DFT results

- ZrSrF₆ (space group Cmme), vacancy on the F sublattice (V(F)), Wyckoff 16o, x = 0.19, y = 0.13, z = 0.74: HSE06 (0/1+) donor level above the valence band 7.47 eV, (0/1+) donor level below the conduction band 1.25 eV, (1-/0) acceptor level above the valence band 7.49 eV, (1-/0) acceptor level below the conduction band 1.23 eV
- monoclinic HfO₂ (space group P2₁/c), C substitutional on O paired with a W substitutional on Hf (C(O)–W(Hf)): r²SCAN (remark: the host may rearrange around C_O–W_Hf(+8); C_O–W_Hf(+8) may not be converged; the host may rearrange around C_O–W_Hf(+7); C_O–W_Hf(+7) may not be converged; C_O–W_Hf can rearrange into a lower defect) (7+/8+) transition level above the valence band 0.88 eV
- sulvanite-type VCu₃Te₄ (space group P-43m), Si substitutional on vanadium (Si(V)): r2SCAN+rVV10 with HSE06 band edges (1-/0) acceptor level above the valence band 0.08 eV, (1-/0) acceptor level below the conduction band 1.02 eV
- In2Ti2O7 (space group C2/m), interstitial In: HSE06 (1+/3+) transition level above the valence band 3.43 eV, (1+/3+) transition level below the conduction band 1.44 eV, (0/1+) donor level above the valence band 4.12 eV, (0/1+) donor level below the conduction band 0.74 eV, (1-/0) acceptor level above the valence band 4.43 eV, (1-/0) acceptor level below the conduction band 0.43 eV